Calculated properties

Crystal, Symmetry, experimental value, Theory, Remark, Formation energy [eV/atom]
tetragonal La₆Zn₄AlGa, "I4/mmm, No. 139", -, HSE, doubtful: it includes the strain energy of another functional's geometry, -0.40
hexagonal TiGaAl, "P6̄m2, No. 187", -, PET-OMAD-S (machine-learned potential), -, -0.37
cubic HfIn₃N₄, "Pm3̄m, No. 221", -, DFT-LDA, -, -0.43
HfZrBi, I4/mmm, -, GGA-PBEsol, -, -0.24
tetragonal TiZrMo₂Si₂, "I4mm, No. 107", -, r²SCAN, -, -0.58
AuSn2, Pnnm, AuSn2 (Pbca): formation enthalpy -0.1466 eV/atom (298.15 K), r2SCAN-L, doubtful: it includes the strain energy of another functional's geometry, -0.05
monoclinic Ru₄Al₇In₅, "Cm, No. 8", -, GGA-PBEsol, -, -0.29
Ga3AlSbAs3, Amm2, -, mBEEF, -, -0.37
rhombohedral GaAlPAs, "R3m, No. 160", -, SG4, -, -0.36
rhombohedral CsIBr₆, "R3̄m, No. 166", -, SevenNet-l3i5 (machine-learned potential), -, -0.55
tetragonal CaLa₂Ru, "P4/mmm, No. 123", -, HSE, -, -0.16
orthorhombic RhNiAg₄, "Pmmm, No. 47", -, GGA-PBEsol, -, 0.25